Simulation summary

crystal & symmetry & case & functional & remark & result \\
\hline
gas-phase reaction SiBr3N(CH3)2 → CH3NCH2 + SiHBr3 & - & - & PBE0-D3(BJ) & the same calculation in ωB97M-V missed its lab check on main-group barriers & activation enthalpy ΔH‡ at 298 K, one step 298.0 kJ mol⁻¹; ΔS‡(298 K, 1 bar), single step -2 J/(mol K) \\
gas-phase dissociative ionization e⁻ + Cu(CNMe) → Cu⁺ + CNMe + 2 e⁻ & - & CNMe: methyl isocyanide & B2GP-PLYP-D3(BJ)//ωB97X-D3(BJ) & not checked against measurements & 0 K thermochemical threshold energy 8.61 eV \\
CH3N adsorbed on Co/Si-terminated CoSi(100) & - & - & rev-vdW-DF2 & this method missed its lab check & energy of formation from CH₄(g), NH₃(g) and H₂(g) 0.59 eV \\
iridium (211) surface & No. 225 & 15.7 Å slab model cut between planes separated by 0.78 Å, positions optimized in a (1×1) cell, iridium site 1.37 Å deeper than the outermost atom & r²SCAN & - & z − z_bulk (z along the outward surface normal) 0.05 Å; lateral displacement relative to the bulk-terminated position 0.01 Å; QTAIM atomic charge -0.03 e; nearest-neighbor Ir-Ir distance 2.663 Å \\
layered hexagonal (held flat) Al0.67Sc0.33N with Y on 2.08% of the cation sites & - & stress-free, one quasi-random Al31Sc16YN48 cell & PBEsol & not checked against measurements & lattice constant a 3.451 Å; c-axis lattice constant 4.283 Å \\
H-atom loss on electron ionization of gaseous SnH₂(NH₂)₂ (products: SnH(NH₂)₂⁺ + H + 2 e⁻) & - & - & PBE0-D3(BJ)//ωB97X-D3(BJ) & not checked against measurements & 0 K thermochemical threshold energy 9.54 eV \\
CuAu-ordered Ga₀.₅Al₀.₅As & No. 115 & Sb substituting for Ga (Sb_Ga), atomically ordered alloy & DD-RSH-CAM & - & zero-phonon line for electron capture in charge state +2 1.12 eV; relaxation energy for electron capture in charge state +2 0.23 eV; mean phonon energy of the q → q − 1 electron-capture transition with q = +2 28 meV; Huang–Rhys factor (lower bound) for electron capture in the +2 charge state 8.1; classical NMP barrier (e⁻ capture, initial charge state +2) 0.87 eV; vertical emission energy for radiative electron capture by the +2 state 0.89 eV \\
O-site N dopant in low-density a-InGaZnO₄ (5.24 g/cc) & - & at an O site with original bond lengths of 1.86 and 1.89 Å (Zn–O) and 2.05 Å (In–O) & DD-PBE0 & a learned potential made the glass; not checked against measurements, and a related check on crystals missed; a single hole may be bound too weakly; one site in one model & effective electron correlation energy (U) 0.92 eV \\
surface reaction SiHN(CH₃)₂_ads → N(CH₃)₂_ads + SiH_ads on Mo₃Si(110), Si termination & - & - & RPBE//rev-vdW-DF2 & - & ETS − EIS, with the adsorbed reactant as initial state 0.43 eV \\
La-substituted wurtzite AlN (8.33% cation-site substitution) & - & (0001) thin film under +1% biaxial strain, one quasirandom Al₄₄La₄N₄₈ supercell, monodomain state & PBEsol & not checked against measurements & e33 1.82 C/m²; e31 -0.59 C/m²; e15 -0.39 C/m²; effective thin-film piezoelectric coefficient e31,f -1.26 C/m² \\
bare W(100) & - & one impact of a neutral 8 eV He atom, incident along the normal, on a line that passes 1.81 Å from W at the top and 1.89 Å from W at the top, slab at 0 K, depths below the host's highest atom, negative above it & r2SCAN molecular dynamics & one trajectory, not a mean & projectile KE after 26.5 fs 1.36 eV; projectile KE after 33.8 fs 0.03 eV; projectile KE after 45.9 fs 2.49 eV; projectile KE after 55.9 fs 4.88 eV; projectile KE after 60 fs 5.59 eV; projectile KE after 67.7 fs 6.14 eV \\
gaseous Ru(CNMe)⁻ & - & doublet, anion of: (methyl isocyanide)ruthenium & PBE0-D3(BJ)//ωB97X-D3(BJ) & - & electronic energy difference E(quartet) − E(doublet) 0.45 eV \\
4H hexagonal CdZrO3 & - & stress-free & HSE06 on r2SCAN+rVV10 geometries & not checked against measurements; the 4H hexagonal cell's phonons weren't tested & E − E_perovskite 261.8 meV per formula unit \\
amorphous HfO2 with 6.7 OH per nm² & - & H2O adsorbed on a full inhibitor layer of hexamethyldisilazane (bound by SiMe3(NHSiMe3) + H* → SiC3H9* + SiC3H11N; 2.5 per nm²), 1.19 nm² cell, gas at 10 Pa & transition-state theory on optB88-vdW//r2SCAN+rVV10 & r2SCAN+rVV10 missed its lab check on layers' densities and losses; one patch of a glass that a learned potential made & log10 θeq of the intact molecule at 250 °C, neglecting reactions -3.7 \\
diamond cubic Si & Fd-3m & S on Si's site next to interstitial Cl, charge 0, spin 1/2, about Cs symmetry, nucleus: Si with 4 Si at 2.35 to 2.36 Å, 5.57 Å from the atom with the most spin & DD-PBE0 on HSE06 geometries & the isotropic part lacks core polarization & ²⁹Si Fermi contact term -38.2 MHz; A_dip(²⁹Si) (A∥ = A_iso + 2A_dip) -1.80 MHz \\
bare Mo(110) & - & reaction C4H9S* → C4H8 + SH* at a full inhibitor layer of butanethiol (bound by BuSH → C4H9S* + ½ H2; 5.9 per nm²), 1.54 nm² cell & RPBE//r2SCAN+rVV10 & r2SCAN+rVV10 missed its lab check on layers' densities and losses & reaction energy ΔE, products in the adsorbed state 0.47 eV; ΔEr (gaseous product desorbed) -0.17 eV; gaseous product desorption energy -0.64 eV \\
lone aluminum adatom on suspended monolayer 1H-WS₂ with one oxygen dopant replacing an S atom of the upper face & - & adsorbed from above, 81-atom sheet supercell & HSE06+rVV10 on r2SCAN+rVV10 geometries & the spin state depends on the k-mesh & HOMO energy relative to the vacuum level on the atom's side -4.07 eV; LUMO level, with the atom-side vacuum level as zero -3.80 eV \\
Σ3 (771)/(113) [11̄0] asymmetric tilt grain boundary in gold, fcc phase & - & - & PBEsol+SOC + Landauer transport & the same calculation in r2SCAN missed its lab check & specific resistance 0.147 fΩ m²; mean electron reflection probability for incidence from the (771) grain 12.4 %; mean electron reflection probability for incidence from the (113) grain 10.5 %; Landauer conductance per unit area 0.7840 ×10¹⁵ S/m² \\
pentaniobium trisilicide & No. 140 & at the r2SCAN equilibrium geometry & HSE06 + Boltzmann transport with a constant mean free path & the same calculation in r2SCAN missed its lab check & low-field ordinary Hall constant at 295 K for a field applied along the a direction (positive if hole-like) -4.57 ×10⁻¹⁰ m³/C; ordinary Hall coefficient R0 in the low-field limit (T = 295 K, H ∥ c, negative for electrons) -6.50 ×10⁻¹⁰ m³/C; ordinary Hall coefficient R0 in the weak-field limit at 295 K, averaged over directions (negative for electron-like carriers) -5.21 ×10⁻¹⁰ m³/C \\
breaking of the Si–N bond by an aqueous HF₂⁻ ion in a Si(OSiH₃)(NH₂)₂-NHSiH₃ cluster representing silicon oxynitride & - & 3 additional explicit water molecules, 1 M etchant, associative mechanism & LC-ωPBE-D3(BJ)/SMD//B3LYP-D4 & this method missed its lab check & ΔG(separated reactants → reactant complex) at 25 °C 27.5 kJ mol⁻¹; Gibbs free energy change at 25 °C from the separated reactants to transition state 1 (Si-F bond-forming step) 43.3 kJ mol⁻¹; ΔG of the first intermediate (adduct) vs. separated reactants at 25 °C -30.3 kJ mol⁻¹; ΔG of the second intermediate vs. separated reactants (adduct, 25 °C) 51.5 kJ mol⁻¹; Gibbs energy of the third reaction intermediate (adduct) minus the summed Gibbs energies of the individual reactants at 25 °C 10.3 kJ mol⁻¹; fourth transition-state free energy with respect to infinitely separated reactants (silicon–nitrogen bond cleavage, 25 °C) 34.9 kJ mol⁻¹ \\
reactant complex of the gas-phase reaction Mo(CO)5 + cyclo[NHSiH2NHSiH2] → MoH(cyclo[NSiH2NHSiH2])(CO)5 & - & singlet; second reactant: a molecular model of a silazane ring of two Si; surface modeled: silicon nitride & ωB97X-D3(BJ) & - & d(H–N) for the bond broken by the reaction 1.01 Å; MBO(H–N) for the bond broken during the reaction 0.92; distance between the Mo and H atoms that become bonded in the reaction 2.82 Å; Mo-H Mayer bond order (bond formed by the reaction) 0.03; distance between the Mo and N atoms that become bonded in the reaction 2.37 Å; Mo-N Mayer bond order (bond formed by the reaction) 0.27 \\
Pca2₁ HfO₂ with 6.25% Sc on cation sites, compensated by vacancies on 1.56% of O sites & - & biaxially strained (+3%) (111) film, one Hf₃₀Sc₂O₆₃ special quasi-random supercell, monodomain state, direction 1 the long axis and direction 3 the polar axis, with P measured from fluorite & r2SCAN+rVV10 & not checked against measurements & e31 -3.85 C/m²; e32 -2.31 C/m²; e15 -0.57 C/m²; e24 0.66 C/m² \\
tetragonal polymorph of HfO₂ (P42/nmc) with titanium replacing 3.12% of the host cations & - & zero external stress, random alloy modelled by one Hf₃₁TiO₆₄ SQS & r2SCAN+rVV10 & - & average effective coordination number of Ti 4.1; mean Ti bond length 1.878 Å; average effective coordination number of Hf 6.6; mean Hf bond length 2.136 Å; average effective coordination number of O 3.2; mean O bond length 2.126 Å \\
silicon substituting for aluminum at the 180-degree domain wall on (112̄0) in wurtzite AlN & - & armchair inversion domain boundary, charge state +1, one defect per 107 Å² of wall area & LDA on r2SCAN+rVV10 geometries & not checked against measurements; uncorrected for its images' field, which can attract the wall & defect binding energy at the domain wall, where positive values favour binding 0.038 eV; energy difference between the two domains (absolute value) 0.000 eV \\
gas-phase dissociative electron attachment e⁻ + ZrCl(NMe2)2 → ZrCl(NMe2)⁻ + NMe2 & - & - & PBE0-D3(BJ)//ωB97X-D3(BJ) & not checked against measurements & 0 K thermochemical threshold energy 3.20 eV \\
bixbyite In2O3 & Ia-3 & Si on In's site next to interstitial O, charge 0, spin 1/2, on the In site with 6 O at a mean 2.19 Å, about C1 symmetry, nucleus: In with 7 O at 2.09 to 2.47 Å, 2.09 Å from the atom with the most spin & HSE06 & this charge is never the stable one; the isotropic part lacks core polarization & Fermi contact hyperfine parameter a of ¹¹⁵In -84.6 MHz; anisotropic ¹¹⁵In hyperfine interaction constant b (A∥ = a + 2b) -1.75 MHz \\
aqueous conversion of [Fe(NH3)(OH)(H2O)3]⁺ (trigonal bipyramidal, quintet) to [Fe(NH3)(OH)(H2O)4]⁺ (octahedral, quintet) & - & liquid water as the balancing species & LC-ωPBE-D3(BJ)/SMD//B3LYP-D4 with no outer waters & not checked against measurements & standard Gibbs energy change (ΔG°, 25 °C) 8.2 kJ mol⁻¹ \\
t-HfO₂:In (P42/nmc) with 6.25% In on the cation sublattice and 1.56% charge-compensating V_O on the O sublattice & - & coherent with the (111) plane of the polar phase at +2% biaxial strain, in its own most stable orientation, one SQS supercell (Hf₃₀In₂O₆₃) & r2SCAN+rVV10 & this method missed its lab check; the tetragonal cell is distorted, and is tetragonal only on average & mean static relative permittivity at constant strain 32.8; clamped out-of-plane static dielectric constant, with the fourfold axis tilted about 55° from the normal 27.1; minimum principal value of the static relative permittivity tensor at fixed strain 19.1; intermediate principal clamped static permittivity ε^S 33.3; largest principal static εr at constant strain 46.2 \\
non-crystalline In–Ga–Zn oxide with [In]:[Ga]:[Zn] = 1:2:1 & - & Ga atom (with a share of the trapped electrons; neighbours O at 1.83, 1.92 and 2.01 Å; nearest metal Ga at 2.55 Å; 2.94 Å from the defect) at interstitial H (charge -1; as a hydroxyl; nearest metals Ga at 2.5 Å, Ga at 2.6 Å, Ga at 2.9 Å, Ga at 3.0 Å and Zn at 3.2 Å) & HSE06 on r2SCAN geometries & such values missed their lab check; a learned potential made the glass; metals trap two of the electrons, and in HSE06 such forms are almost never as stable as charge +1 & nuclear quadrupole coupling constant C_Q of ⁷¹Ga -27.6 MHz; electric-field-gradient (EFG) asymmetry η 0.55 \\
the coincidence interface of Ru(0001) with TiN(001) & - & matched at 16:11 surface cells, rotated by 4.3°, TiN strained by 3.1% and -0.2% & RPBE & the same calculation in r2SCAN missed its lab check; an idealized interface & adhesion energy 1.43 J/m² \\
gas-phase reaction C6H5NH2 + cyclo[CH2SiH2CH2SiH2] → C6H5NHSiH2CH2SiH2CH3 & - & second reactant: a molecular model of a carbosilane ring of two Si; surface modeled: a low-k organosilicate & ωB97X-D3(BJ) & - & ΔS_rxn at 298 K and 1 bar -153.3 J/(mol K); zero-point vibrational energy contribution to the heat of reaction 5.4 kJ mol⁻¹ \\
β-phase Si₃N₄ (0001) surface functionalized with NH₂ at 6.0 groups/nm² and NH at 6.0 groups/nm² & - & etch step (*N)2(*NH)SiH + HF(g) → (*N)2(*NH)SiF + H2(g) (HF replacing H), cell area 1.50 nm² & rev-vdW-DF2//r2SCAN+rVV10 & not checked against measurements & energy of adsorption before reaction (negative = favourable) -0.56 eV; energy of reaction for infinitely separated reactants and products -1.50 eV; energy change on forming the adsorbed products from the separated reactants -1.56 eV; E_des of the gaseous product 0.06 eV \\